{"compound": "monoclinic La2PdSi", "space_group": "P21/m", "method": "DFT-r2SCAN", "ρλ product along the least favorable axis [×10⁻¹⁶ Ω m²]": 42.2}